According to DFT-r2SCAN, an O atom (bonded to 1 In and 2 Ga; 3.15 Å from the defect) at an O vacancy holding one H (charge -1; as H on metal; the missing O was bonded to 2 Ga and 2 Zn; nearest metals Ga at 1.8 Å, Zn at 2.5 Å, Ga at 2.9 Å, In at 3.3 Å and Zn at 3.5 Å) in reduced-density amorphous InGaZnO4 (ρ = 5.24 g cm⁻³) (remark: such values missed their lab check; a learned potential made the glass; it may ionize in a larger cell; metals trap two of the electrons, and in HSE06 such forms are almost never as stable as charge +1; includes a lasting rearrangement of the glass) has a ¹⁷O NMR quadrupolar coupling parameter C_Q of 5.20 MHz and an asymmetry ηQ of the quadrupole coupling tensor of 0.38.